DFT results

A niobium substitutional on chromium (NbCr) in Co$_3$Cr (Pm$\bar{3}$m) (1-in-8 replacement) was studied in DFT-PBEsol, where its electron spin polarization in an energy window around E$_F$ equals -21.96 %.
Within DFT-r2SCAN, a neutral V-on-Cu antisite in AgCu3V4O12 (Im-3) (40-atom cell) is found to have an electron spin polarization in an energy window around E$_F$ of 95.25 %, a total spin moment per cell of 4 μB and a largest atomic spin magnetic moment of 1.113 μB.
Pd substituting for Mg in Mg2VO4 (Fd-3m) (1 in 16) was studied in r2SCAN+rVV10, where its electron spin polarization in an energy window around E$_F$ equals 99.86 %, its total spin moment per cell equals 6 μB and its largest atomic spin magnetic moment equals 1.057 μB.
An indium substitutional on cobalt (InCo) in Co$_2$MnGe (Fm$\bar{3}$m) (1-in-16 replacement) was studied in DFT (LDA) (remark: doubtful: the average over energy may be far from the value at the Fermi level itself, and can even change the other way), where its electron spin polarization in an energy window around E$_F$ equals 2.90 %.
The (110) face of ZnAu$_2$Mn (Fm$\bar{3}$m) (slab thickness = 4.4 Å) was studied in optPBE-vdW (remark: doubtful), where its electron spin polarization in an energy window around E$_F$ equals -34.80 %.
A neutral hydrogen interstitial (H$_\text{i}$) in VMnRbBr$_6$ (P312) (27 atoms per supercell) was studied in DFT-r2SCAN, where its electron spin polarization in an energy window around E$_F$ equals 100 %, its total spin moment per cell equals 22 μB and its largest atomic spin magnetic moment equals 4.588 μB.
Within r2SCAN+rVV10, a magnesium substitutional on vanadium (Mg$_\text{V}$) (site 1 of 3) in V$_3$TiO$_6$ (R3m) (1-in-9 replacement) (remark: doubtful) is found to have an electron spin polarization in an energy window around E$_F$ of 66.83 % and a total spin moment per cell of 7.971 μB.
The (110) face of Ni$_2$PdPtFe$_2$ (P4/mmm) (slab thickness = 5.6 Å) was studied in r2SCAN+rVV10 (remark: doubtful), where its electron spin polarization in an energy window around E$_F$ equals -69.24 %.
The (100) surface of Fe4Pt2Pd3 (C2/m) (12.0 Å film) was studied in DFT-PBEsol (remark: doubtful), where its electron spin polarization in an energy window around E$_F$ equals -61.64 %.
Ir substituting for Rh in RhCo2 (Fd-3m) (1 in 8) was studied in DFT (LDA) (remark: doubtful: the average over energy may be far from the value at the Fermi level itself, and can even change the other way), where its electron spin polarization in an energy window around E$_F$ equals -46.31 %.
The (110) face of Ni$_2$PdCo$_3$ (P4/mmm) (slab thickness = 5.3 Å) was studied in HISS, where its electron spin polarization in an energy window around E$_F$ equals 32.65 %.
Within DFT-PBEsol, a niobium substitutional on tantalum (Nb$_\text{Ta}$) in Pd$_6$VTa (P4/mmm) (1-in-4 replacement) (remark: doubtful: the average over energy may be far from the value at the Fermi level itself, and can even change the other way) is found to have an electron spin polarization in an energy window around E$_F$ of 77.95 %.